Simulation summary

Compound & Space group & System & Functional & Remark & Surface energy [J/m²] \\
\hline
orthorhombic TaPtTe$_{5}$ & Cmcm, #63 & (010) facet & r²SCAN+D4 & - & 0.15 \\
tetragonal BiIn$_{3}$Te$_{2}$ & I4/mmm, #139 & (001) facet & RPBE & - & 0.15 \\
hexagonal MoCoP$_{2}$ & P6$_{3}$/mmc, #194 & (10$\bar{1}$3) facet, nonmagnetic calculation & PBEsol & - & 2.01 \\
orthorhombic CuIn$_{3}$P$_{2}$Te$_{2}$ & Fmm2, #42 & (113) facet & r2SCAN & - & 0.55 \\
cubic Ti$_{6}$AuSn & Pm$\bar{3}$, #200 & (201) facet & r2SCAN & - & 1.96 \\
BaMg7Zn4O12 & P3m1 & (01-11) surface & r2SCAN & perhaps lowered by a distortion & 0.45 \\
pyrite-type MgTe2 & Pa-3 & (100) surface & r²SCAN+rVV10 & - & 0.41 \\
zinc-blende FeN & F-43m & (110) surface, no spin & r2SCAN & - & 1.79 \\
tetragonal Mo$_{9}$NiSi$_{6}$ & I$\bar{4}$2m, #121 & (100) facet, nonmagnetic calculation & r2SCAN & - & 2.52 \\
orthorhombic Li$_{2}$Mn$_{2}$Si$_{2}$O$_{7}$ & Ama2, #40 & (100) facet & r²SCAN+U & - & 0.87 \\
Hg4Te3Se & I-42m & (103) surface & r²SCAN+rVV10 & - & 0.32 \\
monoclinic Hf$_{6}$C$_{5}$N & C2/m, #12 & (131) facet & PBEsol & - & 1.86 \\
wittichenite BiCu$_{3}$S$_{3}$ & - & (011) facet & r²SCAN+rVV10 & - & 0.55 \\
tetragonal PbThN & P4/nmm, #129 & (103) facet & r2SCAN & - & 0.93 \\
orthorhombic La$_{2}$Ni$_{9}$Sb & Cmmm, #65 & (110) facet & r2SCAN & - & 1.67 \\
trigonal MnFe$_{4}$Ga & P3m1, #156 & (21$\bar{3}$2) facet & r2SCAN & - & 2.09 \\
monoclinic LaCuTeS & P2$_{1}$/c, #14 & (102) facet & r²SCAN+rVV10 & - & 0.72 \\
orthorhombic ThSc$_{3}$As$_{4}$ & Cmmm, #65 & (010) facet & r²SCAN+rVV10 & - & 0.94 \\
cubic CaSiO3 perovskite & Pm-3m & (221) surface & r2SCAN & - & 1.24 \\
cubic Ba$_{2}$YPaO$_{6}$ & Fm$\bar{3}$m, #225 & (110) facet & r2SCAN & - & 1.00 \\
orthorhombic YZr$_{4}$N$_{5}$ & Immm, #71 & (010) facet & r2SCAN & - & 1.45 \\
tetragonal TiWAl$_{6}$ & P4/mmm, #123 & (113) facet & r2SCAN & - & 1.79 \\
orthorhombic KLuZnSe$_{3}$ & Cmcm, #63 & (041) facet & r2SCAN & perhaps lowered by a distortion & 0.39 \\
trigonal MnCo$_{3}$Ge$_{2}$ & P$\bar{3}$m1, #164 & (10$\bar{1}$4) facet & r2SCAN & - & 1.56 \\
tetragonal V$_{5}$Si$_{4}$ & P4$_{1}$2$_{1}$2, #92 & (100) facet & PBEsol & - & 2.34 \\
Mg15HgTa8N24 & P1 & (010) surface & r2SCAN & - & 1.24 \\
tetragonal ordered Hg$_{0.5}$Cd$_{0.25}$Zn$_{0.25}$S & I$\bar{4}$2m, #121 & (102) facet & r²SCAN+rVV10 & - & 0.48 \\
rhombohedral GdPt$_{5}$Sb & R$\bar{3}$, #148 & (10$\bar{1}$7) facet & r2SCAN & - & 1.43 \\
tetragonal Sc$_{3}$Ir$_{4}$Zn & P4/mmm, #123 & (103) facet & LDA & - & 2.34 \\
orthorhombic CaFe$_{3}$O$_{5}$ & Cmcm, #63 & (131) facet & r2SCAN & - & 0.94 \\
hexagonal Ti$_{2}$GaN & P6$_{3}$/mmc, #194 & (10$\bar{1}$1) facet & r2SCAN & - & 2.01 \\
scheelite-type LiBiF$_{4}$ & - & (213) facet & r²SCAN+rVV10 & - & 0.58 \\